Simulation summary

Formula; Method; Remark; Electron barrier [eV]; Hole barrier [eV]
I4/mcm W5Si3(100)/P63mc AlN(10-10) stack; r2SCAN+rVV10 with HSE06 band edges; this method failed a lab check: a barrier's change between two metals on one substrate; 2.48; 3.16